an ordered Ba₀.₂₅Sr₀.₇₅S(110) slab (P4/mmm) (top layer BaSr₃S₄, then BaSr₃S₄, from the bulk band edges) was studied in r2SCAN+rVV10, where its EA equals 2.06 eV.

a CN₃Ti₄(011̄5) slab (R3̄m) (top layer half a layer of N, then Ti, N, Ti and C) was studied in r²SCAN, where its azimuthally averaged tensile surface stress equals 2.2 N/m.